According to r2SCAN meta-GGA, the Al-H pair (Al_Ti–H_i) in anatase (titanium dioxide) (lowest-energy configuration for each charge state) (remark: not checked against measurements) has a relaxation volume in charge state 0 of -2.0 Å3, a dE_f/dε for biaxial strain in the (001) plane, tension positive, q = 0 of -3 meV/%, a lowest slope of formation energy vs. tensile strain among defect orientations, uniaxial stress along [100], charge 0 of -8 meV/% and a strain derivative of the defect formation energy for uniaxial stress along [100] (tensile strain positive), charge state 0, maximum over defect orientations of 5 meV/%.
According to DFT (PBEsol), Zr at an interstitial site (Zr_i) in diamond cubic silicon (space group Fd-3m) (at the lowest point of the migration energy curve) (remark: the same calculation in r2SCAN missed its lab check) has a relaxation volume in charge state +1 with the Fermi level at the valence band maximum of 14.1 Å3 and a charge-state +1 relaxation volume, Fermi level pinned to the conduction band edge of 11.0 Å3.
According to HSE06 hybrid DFT, Ga on Al's site next to a vacancy of Al in alpha-Al2O3 (space group R-3c) (in the lowest form on its migration path) (remark: a rival form or path lies close; not checked against measurements) has a relaxation volume in charge state -3 with the Fermi level at the valence band maximum of 9.5 Å3 and a charge-state -3 relaxation volume, Fermi level pinned to the conduction band edge of -15.1 Å3.
At the r2SCAN meta-GGA level, antisite Ga on the As sublattice (Ga_As) in CuAu-I ordered InGaAs2 (ordered alloy, ground-state structure in each charge state) (remark: not checked against measurements) shows a relaxation volume in charge state 0 of 1.2 Å3, a dE_f/dε for biaxial strain in the (001) plane, tension positive, q = 0 of 78 meV/%, a min. dE_f/dε over orientations (uniaxial stress ∥ [100], tetragonal cell, tensile ε > 0, q = 0) of -42 meV/% and a max ∂E_form/∂ε for uniaxial stress along tetragonal [100], tension positive, maximum taken over orientations, charge state q = 0 of 119 meV/%.
According to r2SCAN meta-GGA, Al substituting for Ni (Al_Ni) in nickel monosilicide (space group Pnma) has an Ω_rel (supercell size: 192 sites) of 7.7 Å3, a distance from the point-defect atom to the closest silicon atom of 2.42 angstrom, an off-centre displacement of the Al defect atom from its site of 0.10 angstrom and a Bader net charge of the aluminum atom forming the defect of 2.12 e.
According to DD-r2SCAN, Pd substituting for Hf (Pd_Hf) in m-hafnium oxide (lowest-energy configuration for each charge state) (remark: not checked against measurements) has a relaxation volume in charge state 0 of -1.3 Å3, a dE_f/dε for biaxial strain in the (001) plane, tension positive, q = 0 of 108 meV/% and a strain derivative of the defect formation energy under uniaxial tension along [100], charge state 0 of -4 meV/%.
According to HSE06 hybrid DFT, Ir substituting for Zr (Ir_Zr) in monoclinic zirconia (lowest-energy configuration for each charge state) (remark: not checked against measurements) has a relaxation volume in charge state -1 with the Fermi level at the valence band maximum of -0.2 Å3, a charge-state -1 relaxation volume, Fermi level pinned to the conduction band edge of 0.3 Å3, a change in formation energy per unit tensile biaxial strain in the (001) plane for charge state -1 with the Fermi level at the valence band maximum of 22 meV/% and a strain coefficient of the formation energy for uniaxial stress along [100], tension positive, charge state q = -1, EF = VBM of -43 meV/%.
According to HSEsol, the vacancy-vacancy pair (V_O–V_Zr) in HZO (space group Pc) (ordered alloy, ground-state structure in each charge state) (remark: not checked against measurements) has a relaxation volume in charge state -2 with the Fermi level at the valence band maximum of 5.9 Å3, a charge-state -2 relaxation volume, Fermi level pinned to the conduction band edge of 1.4 Å3, a change in formation energy per unit tensile biaxial strain in the (001) plane for charge state -2 with the Fermi level at the valence band maximum of 1 meV/% and a strain coefficient of the formation energy for uniaxial stress along [100], tension positive, charge state q = -2, EF = VBM of 25 meV/%.
According to r2SCAN meta-GGA, the B-N pair (B_C–N_C) in 3C-silicon carbide (space group F-43m) (lowest-energy configuration for each charge state) (remark: not checked against measurements) has a relaxation volume in charge state +1 with the Fermi level at the valence band maximum of 2.1 Å3, a charge-state +1 relaxation volume, Fermi level pinned to the conduction band edge of 1.7 Å3, a lowest (most negative or least positive) strain derivative of the formation energy among defect orientations, (001) biaxial tension, charge state +1, Fermi level at the valence band maximum of -64 meV/%, a biaxial strain coefficient of the defect formation energy ((001) plane, tensile positive), highest value over all orientations, charge state +1, Fermi energy at the valence-band edge of 7 meV/%, a dE_f/dε for uniaxial stress ∥ [110] (ε > 0 in tension, q = +1, EF = E_VBM, min. over orientations) of -35 meV/% and a strain coefficient of the formation energy (tension positive) for uniaxial loading along [110] with free lateral relaxation, most positive over orientations, charge +1, Fermi level at EV of 43 meV/%.
At the DFT (PBEsol) level, Si on Al's site next to a vacancy of Al in Al (space group Fm-3m) (in the lowest form on its migration path) (remark: a rival form or path lies close; this method missed its lab check) shows a trace of the relaxation volume tensor of -7.9 Å3.
According to HSE06 hybrid DFT, the vacancy-vacancy pair (V_B–V_N) in c-boron nitride (lowest-energy configuration for each charge state) (remark: not checked against measurements) has a relaxation volume in charge state 0 of 3.8 Å3, a dE_f/dε for biaxial strain in the (001) plane, tension positive, q = 0 of -150 meV/%, a lowest slope of formation energy vs. tensile strain among defect orientations, uniaxial stress along [110], charge 0 of -134 meV/% and a strain derivative of the defect formation energy for uniaxial stress along [110] (tensile strain positive), charge state 0, maximum over defect orientations of -17 meV/%.
According to r2SCAN meta-GGA, Be on a lattice site (Be_Rh) in rhodium (space group Fm-3m) has an Ω_rel (supercell size: 216 sites) of -3.9 Å3, a distance from the point-defect atom to the closest rhodium atom of 2.65 angstrom and a Bader net charge of the beryllium atom forming the defect of 1.49 e.
According to HSE06 hybrid DFT, interstitial Mg in cubic Y2O3 (space group Ia-3) (in the lowest form on its migration path) (remark: a rival form or path lies close; not checked against measurements) has a relaxation volume in charge state +2 with the Fermi level at the valence band maximum of 10.6 Å3 and a charge-state +2 relaxation volume, Fermi level pinned to the conduction band edge of 19.8 Å3.
At the RPBE level, C at an interstitial site (C_i) in body-centered cubic niobium (at the lowest point of the migration energy curve) (remark: the same calculation in PBEsol missed its lab check) shows a trace of the relaxation volume tensor of 9.1 Å3.
At the r2SCAN meta-GGA level, Ru substituting for Ni (Ru_Ni) in CsCl-type nickel monoaluminide (remark: not checked against measurements) shows a trace of the relaxation volume tensor of 3.7 Å3, a slope of the defect formation energy versus biaxial strain in the (001) plane (tensile positive) of -29 meV/% and a slope of defect formation energy vs. axial tensile strain, uniaxial stress in the [100] direction of -9 meV/%.
At the r2SCAN meta-GGA level, As at an interstitial site (As_i) in zirconium silicate (space group I41/amd) (at the lowest point of the migration energy curve) (remark: a rival form or path lies close; not checked against measurements) shows a relaxation volume in charge state -1 with the Fermi level at the valence band maximum of 15.8 Å3 and a charge-state -1 relaxation volume, Fermi level pinned to the conduction band edge of 11.4 Å3.
At the r2SCAN meta-GGA level, the N-vacancy pair (N_O–V_O) in cubic scandium oxide (space group Ia-3) (at the lowest point of the migration energy curve) (remark: a rival form or path lies close; not checked against measurements) shows a relaxation volume in charge state +1 with the Fermi level at the valence band maximum of 3.8 Å3 and a charge-state +1 relaxation volume, Fermi level pinned to the conduction band edge of 5.1 Å3.
According to r2SCAN meta-GGA, B at an interstitial site (B_i) in tantalum (space group Im-3m) has an Ω_rel (supercell size: 216 sites) of 10.5 Å3, a distance from the point-defect atom to the closest tantalum atom of 2.10 angstrom and a Bader net charge of the boron atom forming the defect of -1.79 e.
At the r2SCAN meta-GGA level, antisite Cu on the Al sublattice (Cu_Al) in Cu3Al (space group Pmmn) (cell chosen so that a < b) shows an Ω_rel (supercell size: 128 sites) of -2.4 Å3 and a Bader charge of the Cu antisite atom of 0.01 e.
According to DFT (PBEsol), Pt substituting for Ru (Pt_Ru) in CsCl-type ruthenium aluminide (remark: not checked against measurements) has a trace of the relaxation volume tensor of 1.0 Å3, a slope of the defect formation energy versus biaxial strain in the (001) plane (tensile positive) of -14 meV/% and a slope of defect formation energy vs. axial tensile strain, uniaxial stress in the [100] direction of -5 meV/%.
At the HSE06 hybrid DFT level, the F-N pair (F_O–N_O) in bixbyite indium oxide (lowest-energy configuration for each charge state) (remark: not checked against measurements) shows a relaxation volume in charge state +1 with the Fermi level at the valence band maximum of 4.8 Å3 and a charge-state +1 relaxation volume, Fermi level pinned to the conduction band edge of 10.7 Å3.
At the r2SCAN meta-GGA level, P at an interstitial site (P_i) in hafnon (hafnium silicate) (at the lowest point of the migration energy curve) (remark: not checked against measurements) shows a relaxation volume in charge state -1 with the Fermi level at the valence band maximum of 15.2 Å3 and a charge-state -1 relaxation volume, Fermi level pinned to the conduction band edge of 11.3 Å3.
At the r2SCAN meta-GGA level, the Mn-vacancy pair (Mn_Cu–V_Cu) in fcc copper (at the lowest point of the migration energy curve) (remark: a rival form or path lies close; the same calculation in PBEsol missed its lab check) shows a trace of the relaxation volume tensor of -0.4 Å3.
At the r2SCAN meta-GGA level, Ge on Si's site in TiSi2 (space group Cmcm) (the 4c Si site whose nearest neighbor is Si at 2.51 Å) shows an Ω_rel (supercell size: 216 sites) of 2.8 Å3, a distance from the point-defect atom to the closest silicon atom of 2.55 angstrom and a Bader net charge of the germanium atom forming the defect of -0.58 e.